Calculated properties

chalcopyrite ZnGeSb2
functional: r2SCAN+rVV10
net magnetization: 0.0 Bohr magnetons per atom